Computed values

Calculations on a niobium atom occupying a tungsten lattice site in tetragonal BaWO₄ with r2SCAN with HSE06 band edges (remark: further charges may be stable) yield a number of unpaired electrons (q = +1) of 0.00, a number of unpaired electrons (q = 0) of 1 and a number of unpaired electrons (q = -1) of 0.00.